First-principles data

a-InZnO (In:Zn = 2:1), Zn atom (bonded to 5 O; to 4 O without the defect; 2.62 Å from the defect) at interstitial H (charge -1; as a hydroxyl; nearest metals Zn at 2.5 Å, Zn at 2.6 Å, In at 2.7 Å, In at 2.8 Å and In at 2.9 Å) | LAK on r2SCAN geometries (remark: such values missed their lab check; a learned potential made the glass; metals trap two of the electrons, and in HSE06 such forms are almost never as stable as charge +1; includes a lasting rearrangement of the glass) | ⁶⁷Zn NQCC (C_Q) -33.6 MHz
pristine Si-O bond near the interface of a monoclinic HfO2(001) layer on amorphous SiO2, 0.6 Å into the amorphous SiO2 from interface 1, total charge 0, reaction: Si-O + HF → Si-F + H-O | r2SCAN + transition-state theory with a kT/h prefactor (remark: one path at one site in one model; the bonds that change differ from those named; an end point may not be fully relaxed; the path dips below its end; not checked against measurements) | log10 k_r (s⁻¹, ZPE-corrected, T = 125 °C) 0.6 | log10 k_r (s⁻¹, ZPE-corrected, T = 400 °C) 5.9